Simulation summary

- H₂S adsorbed on hydroxylated m-ZrO₂(001), 7.5 bridging OH nm⁻², molecularly adsorbed at 0.93 per nm²: RPBE-D3//r2SCAN+rVV10 (remark: not checked against measurements) E_ads (negative for stable adsorption) -0.40 eV
- atomic O adsorbed on fluorinated wurtzite ZnO(10-10), with 11.9 F per nm², 0.75 adsorbates per nm²: ωB97M-V//r2SCAN+rVV10 (remark: not checked against measurements; the surface is metastable, as it has a lower form; a bond of the surface opens) E_ads (negative for stable adsorption) -2.00 eV, adsorption energy relative to ½ O₂ 0.67 eV
- SiCl₄* on Ni/Si-terminated NiSi(111): rev-vdW-DF2 (remark: this method missed its lab check) adsorption energy (negative values indicate binding) -0.41 eV, formation energy taking HCl(g), SiH₄(g) and H₂(g) as reference states -3.56 eV
- WCl₆ on an otherwise clean Mo(110) surface, molecularly adsorbed at 0.89 per nm²: rev-vdW-DF2 (remark: the same calculation in r2SCAN+rVV10 missed its lab check; at best metastable, as a reacted form is lower in r2SCAN+rVV10) E_ads (negative for stable adsorption) -3.54 eV
- Ti(OiPr)4 adsorbed on bare bixbyite Y2O3(111), molecularly adsorbed at 0.52 per nm²: HSE06-D3//r2SCAN+rVV10 (remark: not checked against measurements) E_ads (negative for stable adsorption) -4.03 eV
- SiMe3(OMe) adsorbed on a free monolayer of MoS2, molecularly adsorbed at 0.72 per nm²: RPBE-D3//r2SCAN+rVV10 (remark: not checked against measurements) E_ads (negative for stable adsorption) -0.50 eV
- CoF₂ adsorbed on the Si-terminated CoSi₂(111) surface: r2SCAN+rVV10//rev-vdW-DF2 (remark: the same calculation in rev-vdW-DF2 missed its lab check; some starts fell apart, so it may be short-lived) adsorption energy (negative values indicate binding) -3.14 eV, energy of formation from Co(s), HF(g) and H₂(g) -1.21 eV
- Zr(NEtMe)4 adsorbed on bare Cu2O(111), coverage 0.81 per nm², intact: rev-vdW-DF2//r2SCAN+rVV10 (remark: not checked against measurements; the surface is metastable, as it has a lower form) E_ads (negative for stable adsorption) -2.84 eV
- cyclo[CH(CH2CH3)CH2CH2CH2CH2] adsorbed on Rh(111): r2SCAN+rVV10//rev-vdW-DF2 (remark: the same calculation in rev-vdW-DF2 missed its lab check; the slab's lower magnetic state isn't used) adsorption energy (negative values indicate binding) -1.12 eV, formation energy (reference species: CH₄(g), H₂(g)) 4.15 eV
- CF4 adsorbed on Si(100)-(2×1), with one H on each dimer atom, coverage 0.85 per nm², intact: ωB97M-V//r2SCAN+rVV10 (remark: not checked against measurements) E_ads (negative for stable adsorption) -0.20 eV
- α-cristobalite SiO₂(101) (4.9 single silanols per nm²) with adsorbed Ga₂Cl₆, molecularly adsorbed at 0.61 per nm²: rev-vdW-DF2//r2SCAN+rVV10 (remark: the same calculation in r2SCAN+rVV10 missed its lab check; partly dissociated, with a bond stretched by over 18%) E_ads (negative for stable adsorption) -0.94 eV
- CO on an otherwise clean Al(111) surface, molecularly adsorbed at 0.91 per nm²: RPA@PBEsol//r2SCAN+rVV10 (remark: not checked against measurements) E_ads (negative for stable adsorption) 0.04 eV
- CH₃CH₂CH₂CH₃ on Ru(101̄1): r2SCAN+rVV10//rev-vdW-DF2 (remark: the same calculation in rev-vdW-DF2 missed its lab check) adsorption energy (negative values indicate binding) -0.78 eV, formation energy (reference species: CH₄(g), H₂(g)) 1.43 eV
- MoBr3 adsorbed on Mo/Si-terminated tetragonal MoSi2(110): rev-vdW-DF2 (remark: this method missed its lab check) adsorption energy (negative values indicate binding) -5.17 eV, energy of formation from Mo(s), HBr(g) and H₂(g) -4.29 eV
- NMe3 adsorbed on bare Ge(100), with buckled dimers (p(2×2)), molecularly adsorbed at 0.78 per nm²: HSE06-D3//r2SCAN+rVV10 (remark: the same calculation in r2SCAN+rVV10 missed its lab check) E_ads (negative for stable adsorption) -1.57 eV
- BH₃ on amorphous Al₂O₃ with 7.2 OH/nm², molecularly adsorbed at 0.90 per nm²: rev-vdW-DF2//r2SCAN+rVV10 (remark: not checked against measurements; one small patch, and a learned potential made the glass; counts from the monomer, though the vapour can be largely dimers; the surface is metastable, as it has a lower form; a bond of the surface opens) E_ads (negative for stable adsorption) -1.56 eV
- SiH2(NEt2)2 adsorbed on bare Si0.5Ge0.5(100), with buckled dimers (p(2×2)), coverage 0.41 per nm², intact: HSE06-D3//r2SCAN+rVV10 (remark: the same calculation in r2SCAN+rVV10 missed its lab check; one random arrangement of the alloy) E_ads (negative for stable adsorption) -2.00 eV
- SiH2(NHtBu)2 adsorbed on bare Co(0001), molecularly adsorbed at 0.68 per nm²: r2SCAN+rVV10 (remark: this method missed its lab check; at best metastable, as a reacted form is lower in r2SCAN+rVV10) E_ads (negative for stable adsorption) -2.96 eV
- SiH₄/GaP(110), clean surface, molecularly adsorbed at 0.80 per nm²: r2SCAN+rVV10 (remark: this method missed its lab check) E_ads (negative for stable adsorption) -0.39 eV
- GaEt3 adsorbed on bare anatase TiO2(101), molecularly adsorbed at 0.86 per nm²: RPBE-D3//r2SCAN+rVV10 (remark: not checked against measurements) E_ads (negative for stable adsorption) -1.28 eV
- MoF₆ on AlN(0001) with 75% of top Al sites capped by NH₂ and 25% by NH₃, molecularly adsorbed at 1.00 per nm²: HSE06-D3//r2SCAN+rVV10 (remark: not checked against measurements; the gap nearly closes, so it's sensitive to the cell and method; the slab has an unscreened polarization field) E_ads (negative for stable adsorption) -0.33 eV
- Ni(acac)2 adsorbed on Al/Ni-terminated NiAl(110) precovered with 1.2 acac per nm², 1.64 nm² cell, acac: acetylacetonate: optB88-vdW//rev-vdW-DF2 (remark: the same calculation in rev-vdW-DF2 missed its lab check on clean surfaces) adsorption energy (negative values indicate binding) -2.00 eV, adsorption energy relative to that on the clean surface (positive = destabilized) 0.04 eV
- C₂H₂* on Hf/N-terminated HfN(100): RPBE//rev-vdW-DF2 (remark: the same calculation in rev-vdW-DF2 missed its lab check; the program warned about an electronic state) adsorption energy (negative values indicate binding) -1.44 eV, formation energy (reference species: CH₄(g), H₂(g)) 3.09 eV
- Mo(CO)₆/m-HfO₂(1̄11) adsorption system, fluorinated surface with 18.3 fluorine atoms/nm², molecularly adsorbed at 0.76 per nm²: HSE06-D3//r2SCAN+rVV10 (remark: not checked against measurements; the surface is metastable, as it has a lower form; a bond of the surface opens) E_ads (negative for stable adsorption) -0.80 eV
- bis(N,N'-diisopropylacetamidinato)cobalt adsorbed on bare Cu(111), molecularly adsorbed at 0.67 per nm²: rev-vdW-DF2 (remark: the same calculation in r2SCAN+rVV10 missed its lab check; partly dissociated, with a bond stretched by over 18%) E_ads (negative for stable adsorption) -1.55 eV
- Si-terminated HfSi(210) slab with SiH₃Cl adsorbed (bulk axes b < c < a): RPBE//rev-vdW-DF2 (remark: the same calculation in rev-vdW-DF2 missed its lab check) adsorption energy (negative values indicate binding) -0.69 eV, formation energy taking SiH₄(g), HCl(g) and H₂(g) as reference states -1.37 eV
- atomic Cl adsorbate/tetragonal WSi₂(112) (Si-terminated): optB88-vdW//rev-vdW-DF2 (remark: the same calculation in rev-vdW-DF2 missed its lab check) adsorption energy (negative values indicate binding) -3.80 eV, formation energy (reference species: HCl(g), H₂(g)) -1.60 eV
- AlMe3 adsorbed on 4H-SiC(0001), with one OH on each top Si atom, molecularly adsorbed at 1.02 per nm²: RPA+rSE@PBEsol//r2SCAN+rVV10 (remark: not checked against measurements; an idealized termination; counts from the monomer, though the vapour can be largely dimers) E_ads (negative for stable adsorption) -0.73 eV
- C2H6 adsorbed on bare InP(110), coverage 0.68 per nm², intact: ωB97M-V//r2SCAN+rVV10 (remark: the same calculation in r2SCAN+rVV10 missed its lab check) E_ads (negative for stable adsorption) -0.35 eV
- InMe3 adsorbed on GaN(0001), with NH2 on three in four of the top Ga atoms and NH3 on the rest, molecularly adsorbed at 0.95 per nm²: r2SCAN+rVV10 (remark: not checked against measurements; the slab has an unscreened polarization field) E_ads (negative for stable adsorption) -0.89 eV
- CH₃CN* on Co/Si-terminated CoSi(100): r2SCAN+rVV10//rev-vdW-DF2 (remark: the same calculation in rev-vdW-DF2 missed its lab check; the slab's lower magnetic state isn't used) adsorption energy (negative values indicate binding) -1.52 eV, formation energy taking CH₄(g), NH₃(g) and H₂(g) as reference states 2.31 eV
- NH3 adsorbed on bare hexagonal La2O3(0001), coverage 0.83 per nm², intact: RPA+rSE@PBEsol//r2SCAN+rVV10 (remark: not checked against measurements) E_ads (negative for stable adsorption) -0.66 eV